Task: estimate the LAK on r²SCAN geometries result for a Ga atom (bonded to 4 O; 3.43 Å from the defect) at an O vacancy (charge 0; the missing O was bonded to 1 Ga and 3 Zn; nearest metals Zn at 1.5 Å, Ga at 2.2 Å, Zn at 2.4 Å, Zn at 2.6 Å and Ga at 3.1 Å) in a-InGaZnO (In:Ga:Zn = 1:3:6) (remark: such values missed their lab check; a learned potential made the glass; it may ionize in a larger cell).
Answer: quadrupole coupling C_Q of ⁷¹Ga -14.0 MHz

Task: estimate the hybrid DFT (HSE06) result for a Si vacancy near the interface of Al2O3 on Si(001) (1.8 Å into the Si from interface 2, the lower (001) face of Si against Al2O3, at a site bonded to 4 Si) (remark: one site in one model; one charge is only metastable; the defect moves or rebonds away from this site; includes a wider rearrangement of the stack; not converged with the cell's size; this method missed its lab check).
Answer: transition level above valence band of Si (+2/0) -0.17 eV, transition level below conduction band of Si (+2/0) 1.30 eV, transition level above valence band of amorphous Al2O3 (+2/0) 3.25 eV and transition level below conduction band of amorphous Al2O3 (+2/0) 2.19 eV

Task: estimate the r²SCAN+rVV10 result for the reaction Al(CH3)3(g) → Al(CH3)2* + CH3* (dissociative adsorption; Al(CH3)2 goes to the As atom and CH3 to the In atom) at a threefold atom at the trench's edge and the dimer atom that it bears (bare In and bare As) on clean InAs(001)-β2(2×4) (2.96 nm² cell) (remark: this method missed its lab check on barriers).
Answer: activation barrier (from the adsorbed state) 0.12 eV, transition-state energy (relative to the separated reactants) -0.89 eV and reverse barrier 0.02 eV

Task: estimate the optB88-vdW//rev-vdW-DF2 result for the cleavage of Cu(C2H5)* into Cu(C2H4)* and H* on the Al/Cu-terminated (101) surface of θ-phase CuAl2 (remark: this method puts whole depositions too far uphill).
Answer: reaction energy (each species adsorbed separately) 0.34 eV